At the rVV10 level, an atomically thin sheet of MgSn<sub>2</sub>O<sub>3</sub> (space group Pmm2) (layer count 2) shows a calculated smallest direct gap of 1.718 eV.
According to DFT-PBEsol, the (010) surface plane of Cs<sub>2</sub>Cd<sub>2</sub>SnTe<sub>4</sub> (space group C2/m) (film thickness 7.0 Å) has a calculated smallest direct gap of 0.788 eV.